Formula	Symmetry	System	Method	Remark	Result
Ga vacancy near the Al2SiO5/GaN(0001) interface	-	GaN (0001) Ga-face against Al2SiO5, interface 1, 0.8 Å into GaN, site bonded to 3 N + 1 O	HSE06	one site in one model	total spin magnetic moment (q = -3) 0.00 μ_B; minimum O-N distance across the vacancy (q = -3) 3.21 Å
silicon dangling bond with three oxygen back bonds near the interface between SiO2 and the polar surfaces of 4H-SiC	-	4.6 Å into the amorphous SiO2 from interface 1, the Si face, (0001), of 4H-SiC against SiO2, total charge 0, reaction: Si-H + H2S → Si-SH + H2	HSE06	one path at one site in one model; an end point may not be fully relaxed; the path dips below its end; the products have a lower arrangement; not checked against measurements	final-state energy relative to the isolated neutral passivated site and gas-phase H2S 0.30 eV
amorphous In-Ga-Zn oxide (In:Ga:Zn = 1:3:2)	-	O atom (bonded to 1 In and 2 Ga at 1.84 to 2.18 Å), defect-free, quenched sample 6	r2SCAN	such values missed their lab check; a learned potential made the glass	¹⁷O quadrupole coupling constant (C_Q) -3.63 MHz; electric field gradient asymmetry parameter 0.13
Ir(CH2CHCH2)(CO)2 + CH3CH2I → Ir(CH2CHCH2)(C2H5)I(CO)2 (gas phase, oxidative addition)	-	-	ωB97X-D3(BJ)	the path may end in a higher isomer of the product	C–I distance in the product (broken bond) 4.87 Å; product Mayer bond order for the broken carbon–iodine bond 0.14; new Ir–C bond length in the product 2.14 Å; Mayer bond order of the new Ir-C bond in the product 0.82; new Ir–I bond length in the product 2.74 Å; Mayer bond order of the new Ir-I bond in the product 0.62
interstitial O near the interface of amorphous Al2O3 on amorphous SiO2	-	5.5 Å into the amorphous SiO2 from interface 1, bonded to 2 Si at charge +1, bonded to 2 Si at charge -2	HSE06	one site in one model; includes a wider rearrangement of the stack; the defect moves or rebonds away from this site; not converged with the cell's size; its depth differs with its charge; this method missed its lab check	0/-2 trap level above the valence band edge of amorphous Al2O3 1.68 eV; energy from the 0/-2 transition level up to the amorphous Al2O3 CBM 3.76 eV; 0/-2 trap level above the valence band edge of amorphous SiO2 2.19 eV; energy from the 0/-2 transition level up to the amorphous SiO2 CBM 5.28 eV
ordered In0.25Al0.75P	#215	Al-site Na (Na_Al), alloy with an ordered atomic arrangement	HSE06	-	nearest-neighbor Na-Al distance (charge state +4) 2.59 Å; off-center displacement of Na (charge state +4) 2.51 Å; nearest-neighbor Na-P distance (charge state +1) 2.73 Å; off-center displacement of Na (charge state +1) 0.22 Å; nearest-neighbor Na-P distance (charge state 0) 2.65 Å; off-center displacement of Na (charge state 0) 0.21 Å
elementary step IrCl(CO)3* → IrCl(CO)2* + CO* on IrAl(110) (Al/Ir termination) precovered with 5.9 Cl per nm²	-	surface cell area 1.02 nm²	harmonic transition-state theory on rev-vdW-DF2	this method missed its lab check on clean surfaces' barriers; the surface itself rearranges; the layer rearranges into a higher form than its reference, and a lower one may exist; may be too fast, as any rise to the separated fragments isn't counted; further bonds break past the saddle	log10 of the reactive sticking probability at 300 °C, assuming no blocking by the layer 0.0
hydroxylated monoclinic HfO2(-111), with 2.3 terminal OH and 2.3 bridging OH per nm²	-	C atom (bonded to 3 H and Hf, and to Hf of the surface) of intact adsorbed HfCp2Me2, coverage 0.76 per nm²	r2SCAN+rVV10	-	shortest C–H bond length 1.09 Å; d_max(C–H) 1.10 Å; bond length d(C-Hf) 2.26 Å; d(C–Hf_surf) 2.78 Å; height along the surface normal, measured from the adsorbate-free slab's topmost heavy atom 1.1 Å
subsurface interstitial O under the Si/Ti-terminated TiSi(210) surface	-	axes b < c < a, the most weakly bound atom of an adsorbed layer of 5.1 O atoms/nm² (5 per cell), with the others left on the surface, most stable site 2.15 to 4.3 Å deep	rev-vdW-DF2	this method missed its lab check on pure metals	energy difference ΔE with respect to O at the surface adsorption site 1.87 eV
non-crystalline In–Ga–Zn oxide with [In]:[Ga]:[Zn] = 3:2:1	-	O atom (bonded to 3 In and 1 Zn at 2.11 to 2.32 Å), no defects, quench #3	r2SCAN	such values missed their lab check; a learned potential made the glass	¹⁷O quadrupole coupling constant (C_Q) -3.23 MHz; electric field gradient asymmetry parameter 0.59
rock salt magnesium oxide	-	B-Na pair (B_Mg–Na_Mg), charge state -1, Cs symmetry	RPBE at r2SCAN's lattice	-	average distance between the defect B atom and 2 neighboring O atoms 1.528 Å; average distance between the defect Na atom and 5 neighboring O atoms 2.182 Å
solid Ce2(OtBu)8	-	molecular crystal in the P21/c structure, primitive cell of 2 formula units	r2SCAN+rVV10//rev-vdW-DF2	the same calculation in rev-vdW-DF2 missed its lab check on differences between like compounds; melting and decomposition are ignored; a very soft mode may overstate the entropy and pressure	log10 of the vapor pressure in Pa at 25 °C -5.4; log10 of the vapor pressure in Pa at 50 °C -3.2; log10 of the vapor pressure in Pa at 100 °C 0.3; log10 of the vapor pressure in Pa at 150 °C 3.0; T_sub at a vapor pressure of 1 Torr 405 K
niobium trialuminide	#139	Ru dissolved, chemical potentials bounded by the elemental phases or spontaneous vacancy formation, competing compounds not considered	RPBE on r2SCAN geometries	the same calculation in r2SCAN missed its lab check; this route is in doubt	activation energy for Al-vacancy-mediated diffusion at equilibrium under Nb-rich conditions, referenced to the most stable site 2.64 eV; equilibrium E_a for Al-vacancy-assisted diffusion from the ground-state site, Al-rich 5.38 eV
zinc blende boron nitride	-	Be-vacancy pair (Be_B–V_N), spin-1/2 center with charge -1, near-Cs symmetry	HSE06	-	integrated spin density summed over all B sites 0.81 electrons; integrated spin density summed over all Be sites 0.04 electrons; integrated spin density summed over all N sites 0.15 electrons
Zn_Hf point defect close to the interface of amorphous HfO2 on amorphous InGa3Zn2O8	-	layer: amorphous HfO2, distance from interface 2: 0.9 Å, bonded atoms: 6 O	HISS	one site in one model; involves a charge at which the stack's own anions bond to each other; the same calculation in HSE06 missed its lab check	U_eff (q = -1) -0.91 eV
ordered Hf0.5Zr0.5O2	#7	Al-Sc pair (Al_Zr–Sc_Hf), polar orthorhombic phase, Hf and Zr in alternate (001) planes, charge -1, spin 1/2, about C1 symmetry, nucleus: Hf with 7 O at 2.02 to 2.28 Å, 3.22 Å from the atom with the most spin	r2SCAN on HSE06 geometries	this charge is never the stable one	spin density integrated over the atom's Voronoi cell -0.003 electrons